Simulation summary

DFT (PBEsol) run on monoclinic NbLiO3 in #6, P_O (2-fold site), 1 out of 18 finished: substitution energy = 6.21 eV
r2SCAN meta-GGA run on monoclinic In2ScYN4 in #10, Ti_Sc, 1 out of 4 (remark: doubtful) finished: substitution energy = 1.79 eV
HSE06 hybrid DFT run on 2H-CuAlO2 in P63/mmc, Te substituting for Al, 1 in 8 (remark: doubtful: it includes the strain energy of another functional's geometry) finished: substitution energy = 11.49 eV
BEEF-vdW run on stibnite Sb2S3 in #62, Ge_Sb (3-fold site), 1 out of 16 (remark: doubtful: it includes the strain energy of another functional's geometry) finished: substitution energy = 0.75 eV